GW (G0W0@r²SCAN) predicts that trigonal calcium gallium selenide Ca2Ga2Se5 (space group P-3m1, no. 164) has a calculated min. direct gap of 1.388 eV.
HSEsol gives orthorhombic FeS2 (+1.5% biaxial strain in (001), no Poisson relaxation) a calculated E_gap of 2.19 eV.
HSE06 predicts that orthorhombic ordered GaP0.25As0.25Sb0.5 (space group Pmm2, no. 25) (+0.75% [010] uniaxial strain) has a calculated E_gap of 0.66 eV.
LDA gives W2TaMo3 (space group P2/m) an atomic volume of 15.4 Å³/atom.
PBEsol predicts that rhombohedral chromium tungsten chloride CrWCl6 (space group R-3, no. 148) (remark: not the ground state) has a heat of formation of -0.84 eV per atom.
SCAN+rVV10 gives trigonal ZrPtSSe3 (space group P3m1, no. 156) ((0001) biaxial strain, ε = +1.5%) an atomic volume of 23.3 Å³/atom.
PET-OMat-S (machine-learned potential) gives trigonal Sb2GaN2As (space group P3m1, no. 156) a heat of formation of 0.39 eV per atom.
r²SCANh gives zinc-blende CdS a calculated min. direct gap of 2.115 eV. When it is measured, the band gap is 2.4 eV (zincblende, 300 K, direct).